orthorhombic CsI5(100) slab (Cmcm) / r2SCAN+rVV10 / IP 5.87 eV
alpha-MnS (Fm-3m), (100) surface / r2SCAN+U+rVV10 / IP 5.15 eV
CaHg3Se4 (P-43m), (100) surface / r2SCAN+rVV10 / IP 6.06 eV
Ca5Zr3F22 (P21212), (001) surface / DFT-r2SCAN / IP 8.42 eV